- titanium vanadium oxide (TiV2O4) (space group Fd-3m, #227), (130) surface plane, on: cation: r2SCAN+U (remark: with the H2O split) adsorption energy of H2O at a cation site -2.77 eV, ΔΔE_ads(H2O − NH3) at a metal/metalloid ion site -1.33 eV
- Ga2GeO5 (space group Pnnm, #58), temperature: 1000, phases: crystal: r2SCAN+rVV10 crystal volume V at T = 1000 K from ab initio MD 12.48 Å³ per atom
- Y2B4C (space group Pbam, #55): r²SCAN ρ_calc 4.82 g/cm3, ΔE vs. competing phases 84 meV atom⁻¹, E_coh 6.37 eV per atom, DOS at the Fermi level 0.20 per eV per atom
- lithium chromium titanium nitride (LiCrTi2N4) (space group Imma, #74): r²SCAN modulus of rigidity 183 GPa, Young modulus 433 GPa
- lithium copper phosphide (Li3Cu7P4) (space group C2/m, #12): r²SCAN cell volume per atom 13 Å³ per atom
- AsSe2 (space group C2), neutral Se vacancy, Se-rich: r2SCAN+rVV10 formation energy E_f 0.8 eV
- rubidium indium oxide (RbInO2) (space group R-3m, #166): HSE calculated direct band gap 3.89 eV
- Er-Ni-Al compound ErNiAl4 (space group Cmcm, #63): r²SCAN modulus of rigidity 67 GPa, Young modulus 165 GPa
- hexagonal YSi2, single germanium impurity atom: r²SCAN Ge solution energy E_sol 0.16 eV, solution energy of Ge at the solubility limit 0.25 eV, misfit volume of Ge 4.1 Å^3
- BiZn2FeTi2(PO4)6 (space group R3, #146): r2SCAN+U ρ_calc 3.97 g/cm3, ΔE vs. competing phases 61 meV atom⁻¹
- perovskite TmVO3: r²SCAN ρ_calc 8.17 g/cm3, ΔE vs. competing phases -27 meV atom⁻¹
- Ag2HgGeS4 (space group I-42m), neutral Ag vacancy: r²SCAN change in total cell magnetization due to one vacancy 0.00 μ_B